[r2SCAN-D4/SMD//B3LYP-D4] water-only wet etch step on an oxidized Sn nitride surface (cluster Sn(OH)₃-NHSn(OH)₃, Sn-N bond hydrolyzed), 3 further explicit waters, in pure water, hydrolysis (remark: this method missed its lab check; the metal has fewer neighbors than in many solids, so may react far more easily than its film; the metal may hold too few waters; ωB97M-V's barriers on metals are below measured ones; forms with a further bridge, which can be much lower, were left out): Gibbs free energy barrier at 25 °C (largest rise from the reactants or any preceding minimum) = 71.4 kJ/mol, log10 k (Eyring, per bond, k in s⁻¹, 25 °C, pure water) = 0.3